| formula | symmetry | system | method | remark | calculated band gap [eV] | experiment |
|---|---|---|---|---|---|---|
| B2 MnPd | - | - | rVV10 | not the ground state | 0.00 | MnPd (P4/mmm): band gap 0 eV (metallic, no gap) |
| ZnLa2 | C2/c | - | HISS+SOC | - | 0.00 | - |
| TiSi<sub>2</sub>O<sub>6</sub> | P-31m, no. 162 | - | r²SCANh | - | 3.47 | - |
| CdHg3O4 | Pm | -1% biaxial strain in the (010) plane | HSE06+D3(BJ) | - | 1.57 | - |